Simulation summary

compound  case  method  remark  result
clean W(110)  reaction Si(OH)(OtBu)3 → Si(OH)(OtBu)2* + OtBu* (Si(OH)(OtBu)3 = tris(tert-butoxy)(hydroxy)silane) at a full inhibitor layer of (dimethylamino)trimethylsilane (bound by SiMe3(NMe2) → SiC5H14N* + ½ H2; 2.0 per nm²), less one molecule per cell,, surface cell area 1.48 nm², p = 10 Pa  transition-state theory on r²SCAN+rVV10  not checked against measurements; an unconfirmed saddle; the product can fall back, so it assumes a further step that takes 1 s; with estimated vibrations  log10 of the net turnover frequency in s⁻¹ at 150 °C, neglecting competing reactions -13.0; log10 of the net turnover frequency in s⁻¹ at 250 °C, neglecting competing reactions -12.8; log10 of the net turnover frequency in s⁻¹ at 350 °C, neglecting competing reactions -13.4
(110) face of silicon in which every outermost atom carries one hydrogen atom  reaction Mo(CO)6 → Mo(CO)5* + CO, surface cell area 1.25 nm², p = 10 Pa  transition-state theory on optB88-vdW//r²SCAN+rVV10  r2SCAN+rVV10 missed its lab check on sticking probabilities  log10 of the net turnover frequency in s⁻¹ at 150 °C, neglecting competing reactions -12.0; log10 of the net turnover frequency in s⁻¹ at 250 °C, neglecting competing reactions -9.6; log10 of the net turnover frequency in s⁻¹ at 350 °C, neglecting competing reactions -7.9; log10 of the net turnover frequency in s⁻¹ at 450 °C, neglecting competing reactions -6.7
a-Si$_3$N$_4$ with 4.3 NH$_2$/nm² and 4.3 NH/nm²  reaction N-H* + Hf(NMe2)4 → N-Hf(NMe2)3* + HNMe2 (Hf(NMe2)4 = tetrakis(dimethylamido)hafnium) at a full inhibitor layer of (3-aminopropyl)triethoxysilane (bound by APTES → SiC9H22NO3* + H*; 1.7 per nm²), surface cell area 1.16 nm², p = 10 Pa  transition-state theory on r²SCAN+rVV10  not checked against measurements; an unconfirmed saddle; its edge-sharing tetrahedra may be unusually reactive; one patch of a glass that a learned potential made; the reference layer relaxed to a lower form; the slab has a lower form; with estimated vibrations  log10 of the frequency factor for reaction of the adsorbed molecule in s⁻¹ at 250 °C 13.1; log10 of the rate constant from the adsorbed state in s⁻¹ at 250 °C 4.5
dried non-crystalline SiO$_2$ featuring exposed, strained Si sites and free OH groups at an areal density of 1.4 nm⁻²  reaction [C4H9S]* + Ru(EtCp)2 → EtCp* + [C4H9S]Ru(EtCp) (Ru(EtCp)2 = bis(ethylcyclopentadienyl)ruthenium) at a full inhibitor layer of butanethiol (bound by BuSH → C4H9S* + H*; 0.7 per nm²), simulation cell cross-section 1.45 nm²  HSE06-D3(BJ)//r²SCAN+rVV10  not checked against measurements; from a constrained structure, not a true saddle; one patch of a glass that a learned potential made; the slab has a lower form  apparent barrier (transition state vs. separated reactants) 2.25 eV; E$_a$ from the adsorbed state 3.24 eV
amorphous InGaZnO$_4$ with 6.9 OH per 100 Å² of surface  reaction [C6H6N]* + Ru(tmm)(CO)3 → [C6H6N]Ru(tmm)(CO)2* + CO (Ru(tmm)(CO)3 = tricarbonyl(trimethylenemethane)ruthenium) at a full inhibitor layer of aniline (bound by aniline + OH* → C6H6N* + H2O; 4.3 per nm²), less one molecule per cell,, surface cell area 1.16 nm², p = 10 Pa  transition-state theory on rev-vdW-DF2//r²SCAN+rVV10  not checked against measurements; a higher saddle may lie on the way; a spectator ligand has slipped on or left its metal; one patch of a glass that a learned potential made; the slab has a lower form; with estimated vibrations  log10 of the rate constant from the adsorbed state in s⁻¹ at 250 °C -18.3
amorphous HfO$_2$ with 6.7 OH per 100 Å² of surface  reaction C7H5O2* + H* → PhCOOH at a full inhibitor layer of benzoic acid (bound by PhCOOH + OH* → C7H5O2* + H2O; 5.0 per nm²), simulation cell cross-section 1.19 nm²  transition-state theory on ωB97M-V//r²SCAN+rVV10  r2SCAN+rVV10 missed its lab check on layers' densities and losses; one patch of a glass that a learned potential made; the loss may only thin the layer  log10 of the net turnover frequency in s⁻¹ at 150 °C, neglecting competing reactions -3.7; log10 of the net turnover frequency in s⁻¹ at 250 °C, neglecting competing reactions 0.8; log10 of the net turnover frequency in s⁻¹ at 350 °C, neglecting competing reactions 3.8; log10 of the net turnover frequency in s⁻¹ at 450 °C, neglecting competing reactions 5.9
clean Ru(0001)  Si(NCO)4 adsorbed, simulation cell cross-section 1.01 nm²  r²SCAN+rVV10  -  shortest distance from the molecule's C to the surface's Ru 2.02 Å; shortest distance from the molecule's N to the surface's Ru 2.11 Å; shortest distance from the molecule's O to the surface's Ru 2.20 Å; maximum fractional increase in the molecule's C-N bond length upon adsorption 17 %; net charge of the adsorbed molecule by Bader charge analysis -1.58 e
bare Cu(111)  reaction [C5H4N]* + Ru(chd)(CO)3 → [C5H4N]Ru(chd)(CO)2* + CO (Ru(chd)(CO)3 = tricarbonyl(1,3-cyclohexadiene)ruthenium) at a full inhibitor layer of pyridine (bound by pyridine → C5H4N* + ½ H2; 4.7 per nm²), less one molecule per cell,, 1.48 nm² cell  optB88-vdW//r²SCAN+rVV10  not checked against measurements; from a constrained structure, not a true saddle  apparent barrier (transition state vs. separated reactants) 2.43 eV; E$_a$ from the adsorbed state 3.28 eV
native-oxide model for ruthenium consisting of a disordered RuO$_2$ layer on Ru(0001) with 3.8 OH per square nanometre  reaction C3H9OSi* + H2 → C3H10OSi + H* at a full inhibitor layer of (dimethylamino)trimethylsilane (bound by SiMe3(NMe2) + H* → SiC3H9* + C2H7N; 2.5 per nm²), surface cell area 1.57 nm², p = 10 Pa  transition-state theory on optB88-vdW//r²SCAN+rVV10  r2SCAN+rVV10 missed its lab check on layers' densities and losses; its electronic state is in doubt; one patch of a glass that a learned potential made; with estimated vibrations  Arrhenius desorption energy E$_{des}$ of the gaseous product, T = 250 °C 1.39 eV; common logarithm of k$_{des}$ in s⁻¹ for the volatile product at 250 °C 5.0
clean Ir(111)  reaction Ru(EtCp)2 → C14H17Ru* + H* (by C-H scission; Ru(EtCp)2 = bis(ethylcyclopentadienyl)ruthenium), surface cell area 1.02 nm², p = 10 Pa  transition-state theory on r²SCAN+rVV10  this method missed its lab check on sticking probabilities; a higher saddle may lie on the way; crowded by its periodic images; the adsorbed molecule has a nearly broken bond; with estimated vibrations  Arrhenius E$_a$ of the reaction from the adsorbed state at 250 °C 0.71 eV; log10 of the frequency factor for reaction of the adsorbed molecule in s⁻¹ at 250 °C 13.3; log10 of the rate constant from the adsorbed state in s⁻¹ at 250 °C 6.4
TiN(111), with a full layer of O in the places of the next N, and H on one O in three, carrying the product of O-H* + Ru(EtCp)(NC4H4) → O-Ru(EtCp)* + pyrrole  reaction Ru(EtCp)* + H2 → RuH(EtCp)* + H* (with that H on an atom that held the fragment), simulation cell cross-section 0.93 nm²  r²SCAN+rVV10  not checked against measurements; the precursor's own reaction is doubtful  E$_a$ from the adsorbed state 0.64 eV; apparent barrier (transition state vs. separated reactants) 0.53 eV; ΔE$_{rxn}$ (separated reactants → adsorbed products) 0.38 eV
bare Mo(110)  reaction [C12H28NSi]* + Mo(CO)6 → [C12H28NSi]Mo(CO)5* + CO at a full inhibitor layer of (dimethylamino)dimethyl(octyl)silane (bound by SiMe2(nOct)(NMe2) → SiC12H28N* + ½ H2; 2.6 per nm²), 1.54 nm² cell  r²SCAN+rVV10  not checked against measurements  ΔE$_{rxn}$ (separated reactants → adsorbed products) 0.34 eV; reaction energy including product desorption, relative to the separated reactants 0.51 eV
bare Cu(111) versus bare amorphous Al2O3  initial uptake of tetrakis(tert-butoxo)hafnium with no inhibitor, precursor at 10 Pa  transition-state theory on optB88-vdW//r²SCAN+rVV10 (no better than guessing on published processes)  r2SCAN+rVV10 missed its lab check on sticking probabilities; first steps on ideal surfaces, not a film's selectivity; one patch of a glass that a learned potential made; this approach missed its lab check on selectivity; uptake on bare Al2O3 may be too high  log10 of the uptake rate on Cu(111) over that on bare Al$_2$O$_3$ at 150 °C -0.5
amorphous MoO$_3$ surface bearing 4.1 OH groups per square nanometer, a model of the native oxide on Mo metal  reaction Hf(MeCp)2Me2 → Hf(MeCp)2Me* + Me* (Hf(MeCp)2Me2 = dimethylbis(methylcyclopentadienyl)hafnium), surface cell area 1.46 nm², p = 10 Pa  transition-state theory on rev-vdW-DF2//r²SCAN+rVV10  this method missed its lab check on sticking probabilities; an upper limit; from a constrained structure, not a true saddle; one patch of a glass that a learned potential made; with estimated vibrations  log10 of the rate constant from the adsorbed state in s⁻¹ at 250 °C 3.7
amorphous Ta2O5 with 4.7 OH per nm², carrying the product of O-H* + Ru(acac)3 → O-Ru(acac)2* + Hacac  reaction Ru(acac)2* + H2 → RuH(acac)* + Hacac, 1.27 nm² cell, gas at 10 Pa  transition-state theory on optB88-vdW//r²SCAN+rVV10  not checked against measurements; a higher saddle may lie on the way; an unconfirmed saddle; from a constrained structure, not a true saddle; one patch of a glass that a learned potential made; the slab has a lower form  Arrhenius E$_a$ of the reaction from the adsorbed state at 250 °C 1.40 eV; log10 of the rate constant from the adsorbed state in s⁻¹ at 250 °C -0.8; log10 of the back-reaction rate constant in s⁻¹ at 250 °C 12.3
amorphous WO$_3$ with 4.1 OH/nm² (model of the native oxide on W)  reaction Mo(NMe2)4 → Mo(NMe2)3* + NMe2* (Mo(NMe2)4 = tetrakis(dimethylamido)molybdenum), surface cell area 1.46 nm², p = 10 Pa  transition-state theory on r²SCAN+rVV10  this method missed its lab check on sticking probabilities; from a constrained structure, not a true saddle; its electronic state is in doubt; one patch of a glass that a learned potential made; the product can fall back, so it assumes a further step that takes 1 s; with estimated vibrations  log10 of the net turnover frequency in s⁻¹ at 150 °C, neglecting competing reactions 3.5; log10 of the net turnover frequency in s⁻¹ at 250 °C, neglecting competing reactions 3.1; log10 of the net turnover frequency in s⁻¹ at 350 °C, neglecting competing reactions 0.8; log10 of the net turnover frequency in s⁻¹ at 450 °C, neglecting competing reactions -1.5
Co(0001) with 1 ML of H in fcc hollow sites  reaction Mo(CO)6 → Mo(CO)5* + CO*, surface cell area 0.84 nm², p = 10 Pa  transition-state theory on optB88-vdW//r²SCAN+rVV10  r2SCAN+rVV10 missed its lab check on sticking probabilities; another reaction may be faster; the product can fall back, so it assumes a further step that takes 1 s  log10 of the net turnover frequency in s⁻¹ at 150 °C, neglecting competing reactions -14.2; log10 of the net turnover frequency in s⁻¹ at 250 °C, neglecting competing reactions -14.1; log10 of the net turnover frequency in s⁻¹ at 350 °C, neglecting competing reactions -14.0; log10 of the net turnover frequency in s⁻¹ at 450 °C, neglecting competing reactions -14.0
2×1-reconstructed Ge(100) with both atoms of each dimer terminated by one H apiece  reaction Ru(tmm)(CO)3 → Ru(tmm)(CO)2* + CO (Ru(tmm)(CO)3 = tricarbonyl(trimethylenemethane)ruthenium), simulation cell cross-section 1.28 nm²  r²SCAN+rVV10  -  d$_{TS}$(Ru–C) of the bond cleaved in the reaction 2.74 Å; lower bound on ν$_{imag}$ of the transition state 125 cm-1
native oxide of Co metal (wurtzite CoO(0001) model, 5.7 bridging OH groups per nm²)  reaction O-H* + MoO2Cl2 → O-MoO2Cl* + HCl at a full inhibitor layer of butylphosphonic acid (bound by BuPO3H2 → PC4H10O3* + H*; 2.8 per nm²), less one molecule per cell,, simulation cell cross-section 1.40 nm²  r²SCAN+rVV10  -  Bader partial charge on the reacting O atom in the transition-state structure -1.12 e; Bader partial charge on the reacting H atom in the transition-state structure 0.52 e; Bader partial charge on the reacting Mo atom in the transition-state structure 2.64 e; Bader partial charge on the reacting Cl atom in the transition-state structure -0.61 e